{"formula": "wurtz-kesterite Li₂ZnSnSe₄", "case": "Hᵢ defect", "xc": "hybrid DFT (HSE06)", "trap level Et − Ev (+/-) [eV]": 1.77, "trap depth Ec − Et (+/-) [eV]": 0.80}
{"formula": "CuSi2P3", "sg": "Cc", "case": "Mg on Cu's site", "xc": "r²SCAN with HSE06 band edges", "remark": "further charges may be stable", "trap level Et − Ev (+/0) [eV]": 0.95, "trap depth Ec − Et (+/0) [eV]": 0.03}
{"formula": "m-zirconia", "case": "Si_Zr defect", "xc": "DFT (r2SCAN)", "trap level Et − Ev (+/0) [eV]": 0.15, "trap level Et − Ev (0/-) [eV]": 3.94}
{"formula": "1T-tin diselenide", "sg": "P-3m1, #164", "case": "Snᵢ defect", "xc": "DD-RSH-CAM", "remark": "further charges may be stable", "trap level Et − Ev (4+/2+) [eV]": 0.67, "trap depth Ec − Et (4+/2+) [eV]": 0.77, "trap level Et − Ev (2+/+) [eV]": 1.37, "trap depth Ec − Et (2+/+) [eV]": 0.08, "trap level Et − Ev (+/0) [eV]": 1.43, "trap depth Ec − Et (+/0) [eV]": 0.02}
{"formula": "Ba6Te3SeS2", "sg": "C2/m", "case": "interstitial H", "xc": "hybrid DFT (HSE06)", "trap level Et − Ev (+/-) [eV]": 1.38, "trap depth Ec − Et (+/-) [eV]": 0.97}
{"formula": "hexagonal Ta₆O₁₃(TeO₃)₂", "sg": "P6₃/m, #176", "case": "C_O defect, atomic position 12i: 0.06, 0.63, 0.56", "xc": "hybrid DFT (HSE06)", "remark": "further charges may be stable", "trap level Et − Ev (4+/2+) [eV]": 2.39, "trap depth Ec − Et (4+/2+) [eV]": 1.95, "trap level Et − Ev (2+/2-) [eV]": 2.55, "trap depth Ec − Et (2+/2-) [eV]": 1.78}
{"formula": "CuPt-ordered GaAs₀.₅P₀.₅", "sg": "R3m, #160", "case": "O_As defect", "xc": "r²SCAN with HSE06 band edges", "remark": "further charges may be stable", "trap level Et − Ev (+/-) [eV]": 1.01, "trap depth Ec − Et (+/-) [eV]": 0.84}
{"formula": "monoclinic MgPSeS₂", "sg": "C2/m, #12", "case": "Hᵢ defect", "xc": "r²SCAN+rVV10 with HSE06 band edges", "trap level Et − Ev (+/-) [eV]": 1.83, "trap depth Ec − Et (+/-) [eV]": 1.62}
{"formula": "monoclinic Ag₂MgSiSe₃S", "sg": "Cm, #8", "case": "Ni_Mg defect", "xc": "r²SCAN with HSE06 band edges", "trap level Et − Ev (0/-) [eV]": 1.24, "trap depth Ec − Et (0/-) [eV]": 0.66}
{"formula": "orthorhombic BiScO₄", "sg": "Cmmm, #65", "case": "F_O defect, Wyckoff position 4g (0.31, 0, 0)", "xc": "r²SCAN with HSE06 band edges", "trap level Et − Ev (+/0) [eV]": 1.74, "trap depth Ec − Et (+/0) [eV]": 0.01}
{"formula": "orthorhombic BaMgTe₂", "sg": "Pnma, #62", "case": "V_Ba defect", "xc": "r²SCAN+rVV10 with HSE06 band edges", "remark": "further charges may be stable", "trap level Et − Ev (2+/0) [eV]": 0.34, "trap depth Ec − Et (2+/0) [eV]": 1.60, "trap level Et − Ev (0/-) [eV]": 0.54, "trap depth Ec − Et (0/-) [eV]": 1.41, "trap level Et − Ev (-/2-) [eV]": 0.72, "trap depth Ec − Et (-/2-) [eV]": 1.23}
{"formula": "cubic ordered Cd₀.₁₂₅Zn₀.₈₇₅Se", "sg": "F-43m, #216", "case": "F_Se defect, atomic position 16e: 0.87, 0.87, 0.87", "xc": "r²SCAN with HSE06 band edges", "trap level Et − Ev (+/-) [eV]": 1.77, "trap depth Ec − Et (+/-) [eV]": 0.44}